Relaxed structures from a DFT study of these cases:
- bis(ethylcyclopentadienyl)ruthenium adsorbed on a full inhibitor layer of (tert-butyl)(dimethylamino)dimethylsilane (bound by SiMe2(tBu)(NMe2) → SiC8H20N* + ½ H2; 1.9 per nm²) on bare Ru(0001)
- the reaction Ru(EtCp)2 → C14H17Ru* + H* (by C-H scission; Ru(EtCp)2 = bis(ethylcyclopentadienyl)ruthenium) at a full inhibitor layer of (tert-butyl)(dimethylamino)dimethylsilane (bound by SiMe2(tBu)(NMe2) → SiC8H20N* + ½ H2; 1.9 per nm²) on bare Ru(0001)
- the reaction [C8H20NSi]* + Ru(EtCp)2 → EtCp* + [C8H20NSi]Ru(EtCp)* (Ru(EtCp)2 = bis(ethylcyclopentadienyl)ruthenium) at a full inhibitor layer of (tert-butyl)(dimethylamino)dimethylsilane (bound by SiMe2(tBu)(NMe2) → SiC8H20N* + ½ H2; 1.9 per nm²) on bare Ru(0001)
- bis(ethylcyclopentadienyl)ruthenium adsorbed on a full inhibitor layer of (tert-butyl)(dimethylamino)dimethylsilane (bound by SiMe2(tBu)(NMe2) → SiC8H20N* + ½ H2; 1.9 per nm²), less one molecule per cell, on bare Ru(0001)
- the reaction Ru(EtCp)2 → C14H17Ru* + H* (by C-H scission; Ru(EtCp)2 = bis(ethylcyclopentadienyl)ruthenium) at a full inhibitor layer of (tert-butyl)(dimethylamino)dimethylsilane (bound by SiMe2(tBu)(NMe2) → SiC8H20N* + ½ H2; 1.9 per nm²), less one molecule per cell, on bare Ru(0001)

They can include metastable forms and reference structures, such as a clean host or a free molecule. Learned potentials proposed many of the starting structures, and made any amorphous part.

A slab (C24H60N3Ru100Si3), relaxed in r2SCAN+rVV10 with the first 50 atoms held:
190
Lattice="13.485 0 0 -6.7425 11.6784 0 0 0 27.5" pbc="T T F"
Ru 0 1.557 6
Ru 2.697 1.557 6
Ru 5.394 1.557 6
Ru 8.091 1.557 6
Ru 10.788 1.557 6
Ru -1.349 3.893 6
Ru 1.348 3.893 6
Ru 4.045 3.893 6
Ru 6.742 3.893 6
Ru 9.439 3.893 6
Ru -2.697 6.229 6
Ru 0 6.229 6
Ru 2.697 6.229 6
Ru 5.394 6.229 6
Ru 8.091 6.229 6
Ru -4.046 8.564 6
Ru -1.349 8.564 6
Ru 1.348 8.564 6
Ru 4.045 8.564 6
Ru 6.742 8.564 6
Ru -5.394 10.9 6
Ru -2.697 10.9 6
Ru 0 10.9 6
Ru 2.697 10.9 6
Ru 5.394 10.9 6
Ru 1.348 0.779 8.126
Ru 4.045 0.779 8.126
Ru 6.742 0.779 8.126
Ru 9.439 0.779 8.126
Ru 12.136 0.779 8.126
Ru 0 3.114 8.126
Ru 2.697 3.114 8.126
Ru 5.394 3.114 8.126
Ru 8.091 3.114 8.126
Ru 10.788 3.114 8.126
Ru -1.349 5.45 8.126
Ru 1.348 5.45 8.126
Ru 4.045 5.45 8.126
Ru 6.742 5.45 8.126
Ru 9.439 5.45 8.126
Ru -2.697 7.786 8.126
Ru 0 7.786 8.126
Ru 2.697 7.786 8.126
Ru 5.394 7.786 8.126
Ru 8.091 7.786 8.126
Ru -4.046 10.121 8.126
Ru -1.349 10.121 8.126
Ru 1.348 10.121 8.126
Ru 4.045 10.121 8.126
Ru 6.742 10.121 8.126
Ru 5.381 1.541 10.239
Ru 0.004 1.566 10.221
Ru 2.703 1.552 10.237
Ru 8.088 1.566 10.241
Ru 10.79 1.567 10.235
Ru 4.046 3.895 10.236
Ru 1.344 8.556 10.246
Ru 6.742 8.566 10.241
Ru -5.39 10.895 10.244
Ru -0.007 10.887 10.246
Ru 5.398 10.911 10.23
Ru -1.354 3.894 10.257
Ru 1.35 3.899 10.257
Ru 6.745 3.907 10.279
Ru 9.457 3.89 10.28
Ru -2.692 6.223 10.257
Ru -0.006 6.224 10.262
Ru 2.698 6.231 10.256
Ru 5.397 6.234 10.262
Ru 8.075 6.23 10.273
Ru -4.056 8.561 10.261
Ru -1.346 8.569 10.278
Ru 4.042 8.567 10.262
Ru -2.689 10.885 10.26
Ru 2.697 10.891 10.255
Ru 12.155 0.749 12.288
Ru 1.37 0.794 12.261
Ru 4.04 0.803 12.326
Ru 6.777 0.798 12.259
Ru 9.4 0.769 12.259
Ru 0.024 3.12 12.287
Ru 2.667 3.126 12.284
Ru 5.407 3.074 12.278
Ru 8.085 3.093 12.278
Ru -1.321 5.45 12.305
Ru 1.346 5.455 12.311
Ru 4.011 5.452 12.295
Ru 9.433 5.466 12.329
Ru -2.674 7.782 12.29
Ru 0.015 7.75 12.308
Ru 2.695 7.779 12.306
Ru 5.379 7.793 12.29
Ru -4.06 10.13 12.31
Ru 1.371 10.1 12.288
Ru 4.069 10.123 12.325
Ru 6.738 10.134 12.302
Ru 10.826 3.033 12.406
Ru 6.68 5.448 12.411
Ru 8.129 7.746 12.361
Ru -1.312 10.133 12.404
C 5.399 11.382 14.137
C 8.875 6.919 14.225
H 9.241 5.836 14.265
C 4.341 1.336 14.375
H 4.535 10.722 14.404
H 6.32 10.817 14.412
H -4.037 9.762 14.491
H 5.261 1.906 14.577
H 8.78 2.431 14.607
H 1.013 10.181 14.621
H 9.494 0.826 14.708
H 0.377 2.911 14.738
H 6.648 3.315 14.738
H 4.534 4.567 14.728
H -3.772 7.473 14.674
H 5.562 8.35 14.654
H 7.113 0.156 14.768
H 3.507 1.947 14.756
N 10.892 2.414 14.778
N 6.465 5.417 14.79
H 4.549 6.336 14.829
N -1.104 10.304 14.754
H -0.446 8.302 14.865
C 9.568 1.857 15.094
H 8.13 4.184 15.118
H 10.286 4.388 15.135
H -2.184 8.512 15.076
C 0.237 10.801 15.106
H -4.817 11.229 15.099
H -1.462 4.153 15.167
C 5.042 5.43 15.183
Si 12.127 1.183 15.297
H 1.113 1.443 15.344
C 7.056 4.169 15.287
C -1.214 8.942 15.317
C -4 10.531 15.288
Si 7.42 6.824 15.396
H 6.893 9.191 15.424
Si -2.378 11.453 15.363
C 0.256 2.108 15.476
C 11.072 3.709 15.461
C 6.281 8.291 15.482
H 9.375 1.832 16.176
H -4.218 10.003 16.218
H 0.407 10.746 16.189
H 4.923 5.357 16.273
H 6.862 4.027 16.357
H 5.718 8.315 16.419
H -1.072 8.941 16.404
H 4.149 10.247 16.403
H 0.334 2.561 16.47
H 11.026 3.613 16.551
H 5.402 2.257 16.827
H 9.993 5.832 16.837
H 6.693 10.791 16.793
H 2.922 11.438 16.836
C 11.734 0.482 17.071
H 6.687 1.067 17.059
H 2.95 1.652 17.054
H -4.037 8.218 17.12
C 3.916 11.064 17.089
C 4.641 0.253 17.222
H 8.832 4.561 17.237
C 7.993 6.597 17.242
C 5.687 1.364 17.388
C 9.125 5.588 17.454
C 6.313 11.51 17.521
H 7.833 8.769 17.609
H 2.512 0.069 17.715
H 0.347 0.577 17.699
C 3.293 0.831 17.69
C 8.555 7.955 17.694
H 10.397 1.985 17.968
H 6.441 5.233 17.996
H -0.743 10.386 17.993
C 11.38 1.537 18.127
H 5.993 6.938 18.091
H -2.454 9.937 18.067
H 3.853 10.634 18.097
H 12.116 2.344 18.17
C 6.828 6.238 18.175
C -1.752 10.771 18.16
H 5.76 1.647 18.446
H 9.451 5.62 18.501
H 6.153 10.968 18.462
H 3.397 1.226 18.708
H 8.857 7.891 18.746
H 11.359 1.066 19.118
H 7.172 6.269 19.216
H -1.795 11.115 19.202

A slab (C30H58N2Ru101Si2), relaxed in r2SCAN+rVV10 with the first 50 atoms held:
193
Lattice="13.485 0 0 -6.7425 11.6784 0 0 0 27.5" pbc="T T F"
Ru 0 1.557 6
Ru 2.697 1.557 6
Ru 5.394 1.557 6
Ru 8.091 1.557 6
Ru 10.788 1.557 6
Ru -1.349 3.893 6
Ru 1.348 3.893 6
Ru 4.045 3.893 6
Ru 6.742 3.893 6
Ru 9.439 3.893 6
Ru -2.697 6.229 6
Ru 0 6.229 6
Ru 2.697 6.229 6
Ru 5.394 6.229 6
Ru 8.091 6.229 6
Ru -4.046 8.564 6
Ru -1.349 8.564 6
Ru 1.348 8.564 6
Ru 4.045 8.564 6
Ru 6.742 8.564 6
Ru -5.394 10.9 6
Ru -2.697 10.9 6
Ru 0 10.9 6
Ru 2.697 10.9 6
Ru 5.394 10.9 6
Ru 1.348 0.779 8.126
Ru 4.045 0.779 8.126
Ru 6.742 0.779 8.126
Ru 9.439 0.779 8.126
Ru 12.136 0.779 8.126
Ru 0 3.114 8.126
Ru 2.697 3.114 8.126
Ru 5.394 3.114 8.126
Ru 8.091 3.114 8.126
Ru 10.788 3.114 8.126
Ru -1.349 5.45 8.126
Ru 1.348 5.45 8.126
Ru 4.045 5.45 8.126
Ru 6.742 5.45 8.126
Ru 9.439 5.45 8.126
Ru -2.697 7.786 8.126
Ru 0 7.786 8.126
Ru 2.697 7.786 8.126
Ru 5.394 7.786 8.126
Ru 8.091 7.786 8.126
Ru -4.046 10.121 8.126
Ru -1.349 10.121 8.126
Ru 1.348 10.121 8.126
Ru 4.045 10.121 8.126
Ru 6.742 10.121 8.126
Ru -0.007 1.565 10.249
Ru 8.084 1.565 10.245
Ru 1.341 3.89 10.246
Ru -2.695 6.225 10.248
Ru -4.041 8.562 10.24
Ru -1.342 8.562 10.246
Ru 4.041 8.565 10.229
Ru 6.751 8.564 10.216
Ru -5.401 10.912 10.241
Ru -2.677 10.896 10.249
Ru 2.678 1.558 10.268
Ru 5.393 1.556 10.254
Ru 10.784 1.561 10.259
Ru -1.338 3.897 10.254
Ru 4.044 3.893 10.253
Ru 6.74 3.905 10.253
Ru 9.442 3.892 10.26
Ru 0.005 6.225 10.252
Ru 2.696 6.228 10.256
Ru 5.404 6.232 10.268
Ru 8.085 6.219 10.257
Ru 1.349 8.576 10.275
Ru 0.004 10.883 10.263
Ru 2.687 10.896 10.26
Ru 5.391 10.903 10.251
Ru 4.035 0.798 12.282
Ru 6.751 0.818 12.273
Ru 9.458 0.801 12.286
Ru 12.123 0.752 12.28
Ru 2.706 3.111 12.283
Ru 5.409 3.09 12.294
Ru 8.073 3.139 12.298
Ru 10.773 3.119 12.301
Ru 9.446 5.432 12.296
Ru -1.345 5.478 12.277
Ru 1.342 5.465 12.277
Ru 4.071 5.456 12.331
Ru -2.661 7.755 12.289
Ru 0.015 7.764 12.302
Ru 2.707 7.767 12.299
Ru 5.377 7.81 12.328
Ru -4.043 10.12 12.275
Ru 4.048 10.132 12.284
Ru 6.693 10.083 12.312
Ru 1.339 0.814 12.365
Ru -0.017 3.126 12.4
Ru 6.754 5.447 12.365
Ru 8.153 7.74 12.363
Ru -1.363 10.146 12.358
Ru 1.363 10.153 12.404
C -5.289 9.243 14.064
H 3.367 4.334 14.245
H -4.409 9.933 14.209
H 11.112 3.623 14.367
C 6.853 9.726 14.407
H 9.296 0.564 14.511
C 1.799 1.015 14.471
Ru 5.304 6.676 14.527
H -2.954 7.792 14.489
C 8.374 7.874 14.54
C -1.483 10.602 14.457
H 5.234 0.012 14.636
H 2.803 1.475 14.577
H -0.776 5.251 14.644
H 0.403 7.569 14.563
H 11.472 1.889 14.677
H 5.659 2.959 14.698
H 9.713 5.391 14.728
H 3.542 10.108 14.707
N 1.46 10.436 14.736
H 7.54 0.776 14.752
N -0.34 3.191 14.768
H 6.762 10.725 14.808
H 1.919 0.005 14.878
C 3.874 5.045 14.907
H -2.427 10.218 14.863
C 8.407 0.177 15.048
C 11.718 2.908 14.97
H 0.907 4.886 15.043
H 2.577 8.659 14.973
H 2.381 6.699 15.06
H 7.723 4.227 15.208
C -0.123 4.577 15.219
C -3.788 7.512 15.172
C 6.21 8.634 15.18
C 2.649 9.714 15.216
C 7.147 7.55 15.309
C 3.301 6.261 15.412
Si -0.115 9.865 15.445
C -0.035 8 15.481
H 5.201 11.519 15.531
Si 0.749 1.994 15.648
C 9.849 6.065 15.588
H -1.037 7.581 15.581
C 5.787 3.439 15.686
C 5.03 4.721 15.709
H 7.783 2.636 15.974
H 11.402 3.077 16.01
C 7.268 3.598 15.977
H -2.643 5.876 16.004
H 5.545 8.935 15.981
H 8.604 0.325 16.119
H 2.632 3.554 16.109
H -3.642 8.153 16.057
H 7.297 7.018 16.241
H -0.363 4.699 16.286
H 9.109 5.786 16.34
H 0.567 7.637 16.321
H 2.797 9.845 16.296
H 5.321 2.755 16.408
C 11.947 0.239 16.548
C 4.118 6.706 16.48
H 11.095 0.915 16.631
C 1.918 3.004 16.718
C 5.152 5.752 16.67
H -5.822 10.746 16.695
H 5.066 0.382 16.898
C -0.226 0.933 16.957
H 7.439 4.06 16.954
H 6.744 0.878 17.131
H 3.976 7.61 17.054
H 5.013 11.08 17.231
H 2.499 2.309 17.331
H -2.409 9.673 17.25
C -0.335 10.387 17.299
H 1.437 3.716 17.389
H 5.932 5.824 17.413
C -5.983 11.525 17.441
C 5.979 0.172 17.46
H 1.735 0.257 17.714
H -1.26 8.46 17.835
C -1.495 9.527 17.833
H -1.155 2.686 17.923
H 1.717 10.802 17.958
H 1.258 9.099 18.09
C -0.549 1.813 18.18
C 0.89 10.125 18.184
H 7.09 11.043 18.336
H 5.774 0.385 18.517
H 0.352 2.166 18.683
H 12.365 1.223 18.906
H -1.718 9.818 18.867
H 0.627 10.28 19.237

A slab (C30H58N2Ru101Si2), relaxed in r2SCAN+rVV10 with the first 50 atoms held:
193
Lattice="13.485 0 0 -6.7425 11.6784 0 0 0 27.5" pbc="T T F"
Ru 0 1.557 6
Ru 2.697 1.557 6
Ru 5.394 1.557 6
Ru 8.091 1.557 6
Ru 10.788 1.557 6
Ru -1.349 3.893 6
Ru 1.348 3.893 6
Ru 4.045 3.893 6
Ru 6.742 3.893 6
Ru 9.439 3.893 6
Ru -2.697 6.229 6
Ru 0 6.229 6
Ru 2.697 6.229 6
Ru 5.394 6.229 6
Ru 8.091 6.229 6
Ru -4.046 8.564 6
Ru -1.349 8.564 6
Ru 1.348 8.564 6
Ru 4.045 8.564 6
Ru 6.742 8.564 6
Ru -5.394 10.9 6
Ru -2.697 10.9 6
Ru 0 10.9 6
Ru 2.697 10.9 6
Ru 5.394 10.9 6
Ru 1.348 0.779 8.126
Ru 4.045 0.779 8.126
Ru 6.742 0.779 8.126
Ru 9.439 0.779 8.126
Ru 12.136 0.779 8.126
Ru 0 3.114 8.126
Ru 2.697 3.114 8.126
Ru 5.394 3.114 8.126
Ru 8.091 3.114 8.126
Ru 10.788 3.114 8.126
Ru -1.349 5.45 8.126
Ru 1.348 5.45 8.126
Ru 4.045 5.45 8.126
Ru 6.742 5.45 8.126
Ru 9.439 5.45 8.126
Ru -2.697 7.786 8.126
Ru 0 7.786 8.126
Ru 2.697 7.786 8.126
Ru 5.394 7.786 8.126
Ru 8.091 7.786 8.126
Ru -4.046 10.121 8.126
Ru -1.349 10.121 8.126
Ru 1.348 10.121 8.126
Ru 4.045 10.121 8.126
Ru 6.742 10.121 8.126
Ru -0.015 1.565 10.243
Ru -1.355 3.9 10.231
Ru 1.338 3.9 10.243
Ru 6.746 3.893 10.248
Ru -2.694 6.229 10.249
Ru -1.347 8.555 10.233
Ru 4.04 8.567 10.218
Ru 6.752 8.563 10.232
Ru -5.39 10.896 10.241
Ru -2.674 10.892 10.247
Ru 5.398 10.9 10.244
Ru 2.704 1.556 10.252
Ru 5.389 1.568 10.25
Ru 8.089 1.565 10.252
Ru 10.791 1.569 10.266
Ru 4.052 3.9 10.259
Ru 9.442 3.888 10.262
Ru 0.003 6.223 10.258
Ru 2.704 6.225 10.265
Ru 5.398 6.237 10.279
Ru 8.084 6.227 10.268
Ru -4.043 8.562 10.254
Ru 1.347 8.576 10.273
Ru 0.006 10.876 10.256
Ru 2.69 10.9 10.252
Ru 1.329 0.808 12.291
Ru 4.05 0.767 12.28
Ru 6.718 0.79 12.294
Ru 9.468 0.799 12.289
Ru 12.106 0.767 12.289
Ru 2.677 3.094 12.304
Ru 5.426 3.11 12.289
Ru 8.081 3.145 12.3
Ru 10.805 3.117 12.319
Ru -1.327 5.447 12.287
Ru 6.785 5.428 12.349
Ru 9.463 5.424 12.303
Ru 1.321 5.494 12.299
Ru -2.653 7.762 12.298
Ru 0.014 7.761 12.301
Ru 2.694 7.773 12.293
Ru -4.039 10.143 12.308
Ru 4.068 10.12 12.268
Ru 6.706 10.1 12.323
Ru -1.334 10.154 12.337
Ru 0.037 3.097 12.37
Ru 4.073 5.454 12.352
Ru 8.158 7.746 12.393
Ru 5.373 7.826 12.354
Ru 1.401 10.149 12.388
C 1.214 2.353 14.023
C -5.224 9.357 14.072
H 6.18 0.544 14.224
H 1.323 1.215 14.193
H 2.288 2.727 14.215
H 3.312 4.606 14.204
H -4.361 10.099 14.211
C -1.136 11.236 14.171
H 9.733 0.389 14.422
H -2.84 7.912 14.392
C 6.91 9.803 14.435
H 10.776 2.613 14.523
Ru 5.587 6.689 14.52
H 0.204 7.804 14.648
C 8.493 8.005 14.567
H -2.101 11.522 14.626
H 3.588 9.828 14.747
N 1.59 10.506 14.703
H 8.069 0.947 14.768
C 4.055 5.127 14.828
H 9.769 5.515 14.761
H 5.732 3.629 14.942
H 2.369 8.561 14.855
H 6.796 10.798 14.851
C 8.81 0.185 15.005
H -0.279 5.136 15.116
C -3.644 7.652 15.123
H 11.758 0.327 15.177
C 6.312 8.687 15.213
C 2.614 9.568 15.186
C 5.264 4.527 15.331
Si -0.078 10.214 15.328
H -2.129 4.014 15.443
C 7.306 7.656 15.367
C 11.15 2.953 15.524
C -0.202 8.36 15.507
C -3.477 6.218 15.573
H 2.897 6.885 15.604
H -1.227 8.029 15.647
Si 0.429 2.827 15.698
H 1.377 5.1 15.68
C 3.785 6.277 15.653
H 2.711 0.687 15.887
C 0.384 4.684 15.86
H -2.446 6.031 15.882
N -1.173 2.225 15.952
H -3.434 8.323 15.974
H 5.614 8.949 16.002
H 9.097 0.278 16.06
C 12.036 0.818 16.126
H 10.314 2.807 16.224
H 3.379 3.053 16.339
H 7.469 7.137 16.304
H 2.715 9.592 16.281
H 9.353 5.98 16.413
H 0.368 8.039 16.386
H 12.899 0.296 16.535
H 5.375 1.064 16.526
C 5.706 5.247 16.454
C 4.816 6.35 16.631
H -5.414 11.612 16.683
C 2.099 0.7 16.796
H 11.203 0.679 16.83
H 7.523 4.213 16.794
H 7.091 1.283 16.887
H 0.062 4.991 16.86
H -2.485 10.398 16.889
C 1.551 2.104 17.086
C -0.352 10.888 17.114
C 6.193 0.729 17.17
C 2.774 3.017 17.248
C 6.84 4.869 17.342
H 4.907 7.107 17.398
H 2.506 4.043 17.511
H 2.744 0.388 17.626
H 7.413 5.755 17.635
C -1.661 10.23 17.589
H -1.549 9.152 17.727
H 1.698 11.013 17.885
H 3.415 2.626 18.048
H 0.952 9.425 18.104
C 0.758 10.5 18.098
H 5.939 1.021 18.196
H -0.062 1.409 18.405
C 0.787 2.094 18.416
H 5.747 3.294 18.359
C 6.336 4.175 18.611
H -1.962 10.658 18.553
H 0.403 3.087 18.665
H 0.463 10.781 19.118
H 1.458 1.786 19.227
H 7.17 3.864 19.242
H 5.699 4.846 19.191

A slab (C16H40N2Ru100Si2), relaxed in r2SCAN+rVV10 with the first 50 atoms held:
160
Lattice="13.485 0 0 -6.7425 11.6784 0 0 0 27.5" pbc="T T F"
Ru 0 1.557 6
Ru 2.697 1.557 6
Ru 5.394 1.557 6
Ru 8.091 1.557 6
Ru 10.788 1.557 6
Ru -1.349 3.893 6
Ru 1.348 3.893 6
Ru 4.045 3.893 6
Ru 6.742 3.893 6
Ru 9.439 3.893 6
Ru -2.697 6.229 6
Ru 0 6.229 6
Ru 2.697 6.229 6
Ru 5.394 6.229 6
Ru 8.091 6.229 6
Ru -4.046 8.564 6
Ru -1.349 8.564 6
Ru 1.348 8.564 6
Ru 4.045 8.564 6
Ru 6.742 8.564 6
Ru -5.394 10.9 6
Ru -2.697 10.9 6
Ru 0 10.9 6
Ru 2.697 10.9 6
Ru 5.394 10.9 6
Ru 1.348 0.779 8.126
Ru 4.045 0.779 8.126
Ru 6.742 0.779 8.126
Ru 9.439 0.779 8.126
Ru 12.136 0.779 8.126
Ru 0 3.114 8.126
Ru 2.697 3.114 8.126
Ru 5.394 3.114 8.126
Ru 8.091 3.114 8.126
Ru 10.788 3.114 8.126
Ru -1.349 5.45 8.126
Ru 1.348 5.45 8.126
Ru 4.045 5.45 8.126
Ru 6.742 5.45 8.126
Ru 9.439 5.45 8.126
Ru -2.697 7.786 8.126
Ru 0 7.786 8.126
Ru 2.697 7.786 8.126
Ru 5.394 7.786 8.126
Ru 8.091 7.786 8.126
Ru -4.046 10.121 8.126
Ru -1.349 10.121 8.126
Ru 1.348 10.121 8.126
Ru 4.045 10.121 8.126
Ru 6.742 10.121 8.126
Ru 5.389 1.571 10.248
Ru 8.099 1.563 10.245
Ru -1.357 3.898 10.236
Ru 1.342 3.9 10.249
Ru -1.35 8.557 10.221
Ru 4.046 8.567 10.244
Ru 0.01 10.886 10.247
Ru -0.009 1.562 10.256
Ru 2.698 1.557 10.257
Ru 10.788 1.559 10.267
Ru 4.055 3.898 10.251
Ru 6.744 3.89 10.257
Ru 9.434 3.897 10.259
Ru -2.7 6.229 10.255
Ru -0.001 6.225 10.256
Ru 2.699 6.227 10.258
Ru 5.394 6.232 10.253
Ru 8.092 6.229 10.251
Ru -4.043 8.565 10.256
Ru 1.345 8.574 10.263
Ru 6.742 8.566 10.255
Ru -5.391 10.899 10.256
Ru -2.697 10.888 10.255
Ru 2.69 10.896 10.256
Ru 5.397 10.898 10.256
Ru 4.063 0.746 12.311
Ru 12.112 0.75 12.32
Ru 1.343 0.788 12.32
Ru 6.721 0.8 12.295
Ru 9.452 0.794 12.291
Ru 0.046 3.103 12.347
Ru 2.69 3.131 12.32
Ru 8.09 3.129 12.304
Ru 10.779 3.128 12.319
Ru 5.405 3.157 12.305
Ru 6.745 5.446 12.306
Ru -1.354 5.459 12.293
Ru 1.355 5.498 12.3
Ru 4.057 5.461 12.307
Ru 9.44 5.459 12.306
Ru -2.706 7.786 12.297
Ru -0.014 7.766 12.288
Ru 2.71 7.765 12.297
Ru 5.393 7.788 12.305
Ru 8.095 7.787 12.306
Ru -4.072 10.091 12.306
Ru 4.08 10.108 12.288
Ru 6.748 10.102 12.304
Ru -1.351 10.159 12.324
Ru 1.38 10.113 12.401
C 1.261 2.464 14.009
C -1.188 11.449 14.04
H 6.297 0.642 14.183
H 2.324 2.873 14.21
H 1.37 1.353 14.257
H 4.622 0.191 14.484
H 12.1 0.641 14.489
H 10.812 2.816 14.56
H -0.455 7.81 14.618
N 1.388 10.245 14.724
H 3.109 11.459 14.676
H 8.332 0.691 14.79
H -0.802 5.203 14.924
H 3.18 9.149 14.926
H 1.721 8.154 14.952
C 2.109 11.47 15.13
H 0.916 5.496 15.158
Si -0.359 10.252 15.243
H -1.982 8.383 15.26
C 2.147 9.1 15.286
C -0.898 8.469 15.378
C 12.382 0.846 15.564
C 11.127 2.864 15.64
Si 0.413 3.121 15.581
C 0.053 4.95 15.557
H -0.138 0.365 15.72
N -1.074 2.25 15.849
H 11.118 3.911 15.934
H 3.315 3.779 15.981
H 2.797 1.233 16.051
H 11.627 0.327 16.166
H 10.347 2.331 16.197
H 2.231 11.518 16.219
H 5.453 1.301 16.351
H -0.623 8.057 16.355
H 2.157 9.131 16.383
H -0.143 5.322 16.568
H -2.809 10.834 16.613
H 7.156 1.229 16.803
C 2.77 3.839 16.929
C 6.164 0.84 17.04
C 2.252 1.413 16.983
C 1.631 2.811 17.022
H 2.41 4.863 17.042
C -0.64 10.985 17
H 1.511 0.619 17.102
C -2.073 10.553 17.372
H -2.147 9.475 17.526
H 3.497 3.655 17.73
H 2.971 1.309 17.802
H 1.334 10.772 17.942
H 5.909 1.19 18.047
H 0.324 9.328 18.072
C 0.308 10.42 18.065
H -2.369 11.041 18.307
C 0.898 2.99 18.356
H 0.45 3.983 18.449
H 0.102 2.253 18.476
H -0.023 10.744 19.059
H 1.602 2.87 19.188

A slab (C16H40N2Ru100Si2), relaxed in r2SCAN+rVV10 with the first 50 atoms held:
160
Lattice="13.485 0 0 -6.7425 11.6784 0 0 0 27.5" pbc="T T F"
Ru 0 1.557 6
Ru 2.697 1.557 6
Ru 5.394 1.557 6
Ru 8.091 1.557 6
Ru 10.788 1.557 6
Ru -1.349 3.893 6
Ru 1.348 3.893 6
Ru 4.045 3.893 6
Ru 6.742 3.893 6
Ru 9.439 3.893 6
Ru -2.697 6.229 6
Ru 0 6.229 6
Ru 2.697 6.229 6
Ru 5.394 6.229 6
Ru 8.091 6.229 6
Ru -4.046 8.564 6
Ru -1.349 8.564 6
Ru 1.348 8.564 6
Ru 4.045 8.564 6
Ru 6.742 8.564 6
Ru -5.394 10.9 6
Ru -2.697 10.9 6
Ru 0 10.9 6
Ru 2.697 10.9 6
Ru 5.394 10.9 6
Ru 1.348 0.779 8.126
Ru 4.045 0.779 8.126
Ru 6.742 0.779 8.126
Ru 9.439 0.779 8.126
Ru 12.136 0.779 8.126
Ru 0 3.114 8.126
Ru 2.697 3.114 8.126
Ru 5.394 3.114 8.126
Ru 8.091 3.114 8.126
Ru 10.788 3.114 8.126
Ru -1.349 5.45 8.126
Ru 1.348 5.45 8.126
Ru 4.045 5.45 8.126
Ru 6.742 5.45 8.126
Ru 9.439 5.45 8.126
Ru -2.697 7.786 8.126
Ru 0 7.786 8.126
Ru 2.697 7.786 8.126
Ru 5.394 7.786 8.126
Ru 8.091 7.786 8.126
Ru -4.046 10.121 8.126
Ru -1.349 10.121 8.126
Ru 1.348 10.121 8.126
Ru 4.045 10.121 8.126
Ru 6.742 10.121 8.126
Ru 2.697 1.563 10.24
Ru 5.396 1.568 10.245
Ru 8.092 1.559 10.248
Ru 6.739 3.893 10.248
Ru -2.7 6.227 10.249
Ru -0.001 6.227 10.25
Ru -1.349 8.558 10.223
Ru 4.045 8.565 10.247
Ru 0.007 10.886 10.25
Ru 5.386 10.892 10.244
Ru 0.008 1.57 10.252
Ru 10.777 1.561 10.256
Ru -1.341 3.89 10.258
Ru 1.347 3.886 10.266
Ru 4.044 3.895 10.258
Ru 9.436 3.896 10.26
Ru 2.695 6.228 10.258
Ru 5.394 6.23 10.251
Ru 8.091 6.23 10.252
Ru -4.05 8.565 10.251
Ru 1.341 8.572 10.262
Ru 6.741 8.559 10.261
Ru -5.384 10.911 10.257
Ru -2.695 10.886 10.25
Ru 2.69 10.895 10.255
Ru 12.133 0.748 12.292
Ru 1.3 0.763 12.338
Ru 4.035 0.766 12.294
Ru 6.717 0.791 12.3
Ru 9.441 0.801 12.295
Ru 2.718 3.122 12.3
Ru 8.092 3.129 12.303
Ru 10.75 3.129 12.298
Ru 5.384 3.151 12.301
Ru 4.047 5.449 12.307
Ru 6.743 5.441 12.307
Ru -1.363 5.486 12.287
Ru 1.36 5.47 12.297
Ru 9.437 5.458 12.303
Ru -2.71 7.787 12.295
Ru -0.017 7.764 12.291
Ru 2.709 7.765 12.296
Ru 5.389 7.777 12.307
Ru 8.097 7.782 12.307
Ru -4.044 10.083 12.301
Ru 4.053 10.091 12.285
Ru 6.761 10.105 12.314
Ru -1.352 10.164 12.333
Ru -0.003 3.151 12.405
Ru 1.384 10.102 12.408
C 0.083 0.291 14.057
C -1.141 11.445 14.054
H 12.428 0.495 14.159
H 6.351 0.642 14.179
H 4.677 0.206 14.484
H 6.907 10.945 14.483
H 11.353 2.426 14.745
N -0.124 3.136 14.745
H -1.955 4.191 14.716
H -0.624 7.846 14.695
N 1.407 10.179 14.741
H 3.209 11.271 14.72
H 8.497 0.604 14.784
H 2.918 2.489 14.778
H 0.096 5.225 14.918
H 3.124 8.966 14.921
H 1.62 4.333 14.989
H 1.601 8.072 14.966
C -1.545 3.264 15.136
C 2.204 11.354 15.151
Si 0.629 1.576 15.307
C 0.577 4.319 15.303
C 2.094 8.987 15.294
Si -0.331 10.276 15.281
H -2.067 8.531 15.402
H 2.962 0.912 15.54
C -0.976 8.533 15.474
C 2.453 1.878 15.56
H -1.661 3.305 16.225
H 2.307 11.41 16.241
H 5.66 1.408 16.314
H 5.234 11.235 16.259
H 0.521 4.333 16.4
H -0.691 8.117 16.446
H 2.122 9.019 16.391
H 2.653 2.347 16.529
H -2.72 11.056 16.637
H 11.295 1.131 16.684
H 7.364 1.246 16.738
H -5.744 10.723 16.651
C 12.047 0.39 16.963
C 6.355 0.927 17.007
C -0.019 0.969 17.019
C -0.549 11.079 17.019
C -2.006 10.768 17.414
C -5.813 11.5 17.419
H 1.939 0.181 17.627
H -2.158 9.708 17.624
H 11.772 0.002 17.951
H 6.143 1.325 18.006
H -0.676 2.838 17.97
H 1.41 10.748 17.96
C 0.051 2.037 18.117
H 0.291 9.392 18.144
C 0.36 10.482 18.101
H 1.042 2.492 18.189
H -6.186 11.022 18.332
H -2.267 11.328 18.32
H -0.166 1.581 19.091
H 0.061 10.865 19.084
